r²SCAN+rVV10 run on ZrAt2Br in Cmcm, no. 63 finished: ħω_p = 2.23 eV, Fermi-surface rms average of vF = 5.60 ×10⁵ m/s, interconnect figure of merit ρλ = 69.0 ×10⁻¹⁶ Ω m², ħω_p,min = 0.59 eV, maximum Drude plasma frequency = 3.72 eV, ρ × λ (best axis) = 28.8 ×10⁻¹⁶ Ω m²
r²SCAN+U run on NpPu2F11 in Ibam, no. 72 finished: ħω_p = 0.37 eV, Fermi-surface rms average of vF = 0.48 ×10⁵ m/s, interconnect figure of merit ρλ = 187 ×10⁻¹⁶ Ω m², ħω_p,min = 0.03 eV, maximum Drude plasma frequency = 0.58 eV, ρ × λ (best axis) = 81.6 ×10⁻¹⁶ Ω m²